Simulation summary

PBEsol predicts that TiMnCl₆ (R3̄, #148) (remark: doubtful) has a conduction-band effective mass of 0.97 m_0. PET-OMat-S (machine-learned potential) predicts that Pd₃CoFe₄ (P4/mmm, #123) has an atomic volume of 13.2 Å³ per atom.